Task: estimate the r2SCAN result for a nanosheet of SnSSe (remark: doubtful).
Answer: electron affinity χ 5.4 eV

Task: estimate the PBE0@PBE result for a sheet of Bi3SbTe6.
Answer: electron affinity χ 3.9 eV

Q: What does PBEsol give for a nanosheet of SnGeBi4Te8?
A: The electron affinity χ is 4.4 eV.

Q: What does r2SCAN+rVV10 give for a nanosheet of MoTeSe?
A: The electron affinity χ is 3.9 eV.

Q: What does PBE give for a nanosheet of WPCl (remark: doubtful)?
A: The electron affinity χ is 5.5 eV.

Q: What does PBE give for a nanosheet of W3S5Te (remark: doubtful)?
A: The electron affinity χ is 3.4 eV.

Q: What does PBEsol+SOC give for a nanosheet of HfO2?
A: The electron affinity χ is 3.2 eV.

Q: What does PBEsol give for a sheet of ScTeCl?
A: The electron affinity χ is 5.0 eV.

Task: estimate the r2SCAN result for a sheet of MoTe2 (+3.6% biaxial strain in its plane).
Answer: electron affinity χ 4.4 eV

Q: What does PBEsol give for a sheet of Ge2Bi3SbTe8 (-1.5% biaxial strain in its plane)?
A: The electron affinity χ is 4.0 eV.

Q: What does PBEsol give for a sheet of In3GaSe3S (remark: doubtful)?
A: The electron affinity χ is 4.5 eV.

Task: estimate the rev-vdW-DF2 result for a nanosheet of GeSb2Se2Te2.
Answer: electron affinity χ 4.8 eV